Calculated properties

r2SCAN+U gives SrFeF6 (R-3m) (remark: has imaginary modes) a minimum phonon frequency (negative if imaginary) of -419 cm-1.